{"compound": "Tl4Ga4S3Se5", "space_group": "P3m1", "system": "-1% biaxial strain in the (0001) plane", "method": "PET-MAD-S 1.6+D3(BJ) (machine-learned potential)", "strain-induced change in total energy [meV atom⁻¹]": 1.520, "mean biaxial stress (tension positive) [GPa]": -0.939}
{"compound": "ordered W0.5Mo0.5Se1.75Te0.25", "space_group": "Pm, monoclinic", "system": "biaxial ε_∥ = +1%, (001) plane", "method": "GFN1-xTB (tight binding)", "strain-induced change in total energy [meV atom⁻¹]": 1.999, "mean biaxial stress (tension positive) [GPa]": 1.615}
{"compound": "Al5Cu2NiRh2", "space_group": "C2/m, monoclinic", "system": "-0.8% uniaxial deformation along [010]", "method": "SevenNet-0 (machine-learned potential)", "strain-induced change in total energy [meV atom⁻¹]": 0.288, "stress along the uniaxial loading direction (positive for tension) [GPa]": -0.828}
{"compound": "CoAg2Al3", "space_group": "P3m1", "system": "-3% uniaxial strain along [1-100]", "method": "PBE", "remark": "doubtful", "strain-induced change in total energy [meV atom⁻¹]": 3.420}
{"compound": "Ruddlesden-Popper ZrSr2O4", "system": "-0.5% uniaxial deformation along [110]", "method": "rigid-ion Morse (force field)", "strain-induced change in total energy [meV atom⁻¹]": 0.188, "stress along the uniaxial loading direction (positive for tension) [GPa]": -0.755}
{"compound": "cubic CsO4Cl", "space_group": "F-43m", "system": "+1.2% biaxial strain in the (111) plane", "method": "SevenNet-l3i5 (machine-learned potential)", "strain-induced change in total energy [meV atom⁻¹]": 0.287, "mean biaxial stress (tension positive) [GPa]": 0.170}
{"compound": "Ba2CsAsBr2", "space_group": "P-6m2, hexagonal", "system": "biaxial ε_∥ = -1.5%, (0001) plane", "method": "PBE", "strain-induced change in total energy [meV atom⁻¹]": 2.669, "mean biaxial stress (tension positive) [GPa]": -0.687}
{"compound": "ordered LiTa0.5Nb0.5O3", "space_group": "R3, rhombohedral", "system": "biaxial ε_∥ = +2.25%, (10-10) plane", "method": "PBEsol", "strain-induced change in total energy [meV atom⁻¹]": 4.270, "mean biaxial stress (tension positive) [GPa]": 2.924}
{"compound": "Ga2SrSe4", "space_group": "Cccm, orthorhombic", "system": "biaxial ε_∥ = +1.2%, (010) plane", "method": "MACE-MPA-0 (machine-learned potential)", "strain-induced change in total energy [meV atom⁻¹]": 2.010, "mean biaxial stress (tension positive) [GPa]": 0.927}
{"compound": "SnCuAg2", "space_group": "P21/m, monoclinic", "system": "biaxial ε_∥ = +1.2%, (001) plane", "method": "PET-OMat-S (machine-learned potential)", "strain-induced change in total energy [meV atom⁻¹]": 0.788, "mean biaxial stress (tension positive) [GPa]": 0.586}
{"compound": "ordered Sn0.75Si0.25O2", "space_group": "R-3, rhombohedral", "system": "+2% uniaxial deformation along [11-20]", "method": "rigid-ion Morse (force field)", "strain-induced change in total energy [meV atom⁻¹]": 3.426, "stress along the uniaxial loading direction (positive for tension) [GPa]": 5.220}
{"compound": "CuGaW2O8", "space_group": "P2", "system": "+1.5% biaxial strain in the (100) plane, other dimensions held", "method": "PBEsol", "strain-induced change in total energy [meV atom⁻¹]": 5.386, "mean biaxial stress (tension positive) [GPa]": 5.735}